Simulation summary

Task: estimate the DFT-r2SCAN result for CaGa2O4 (#11).
Answer: E_form -2.44 eV/atom

Task: estimate the r2SCAN+rVV10 result for PdPb (#194).
Answer: E_form -0.28 eV/atom